DFT results

| formula | space group | system | method | remark | conduction-band effective mass [m0] |
|---|---|---|---|---|---|
| Al2InGaO6 | R3 | - | GGA-PBE | - | 0.33 |
| 4H-CdI2 | P6_3mc, No. 186 | 2D sheet, layer count 1 | PBE+D3(BJ) | - | 0.47 |
| Sn2Pt2Se5S3 | - | 2D sheet | DFT-LDA | - | 0.64 |
| LuTlAsCl | R3m, No. 160 | - | DFT-LDA | - | 0.71 |
| Al6As3PSb2 | C2, No. 5 | - | GGA-PBEsol | - | 0.32 |
| Y3LuO6 | Cm | - | GGA-PBE | - | 0.83 |
| Ge2PBr | Pmn2_1, No. 31 | - | r²SCAN | doubtful: the k-points may have missed a band edge, or a crossing of bands | 0.54 |
| ordered W0.5Mo0.5O3 | Pmn2_1, No. 31 | 2D sheet, layer count 1 | rev-vdW-DF2 | - | 0.50 |